How well do first-principles methods describe Cu2MnSnSe4 (I-4)?

Band gap. Calculations give 0.25 eV with r²SCAN, 0.22 eV with r2SCAN+rVV10 and 0.95 eV with HSE06. In the lab it is 0.88 eV (kesterite, direct).